Simulation summary

According to optB88-vdW on rev-vdW-DF2 geometries, an ordered monolayer of the alcohol C18H38O (R-OH → RO* + ½ H2, R = octadecyl) on clean Rh(111) (coverage 4.6 molecules nm⁻², 2 per surface cell) (remark: not checked against measurements) has a ΔE_rxn per molecule (vs uncoated surface + gas, negative if favourable) of -2.44 eV.